Calculated properties

[DFT (PBE)] α-silver orthovanadate: calculated lowest direct bandgap = 1.30 eV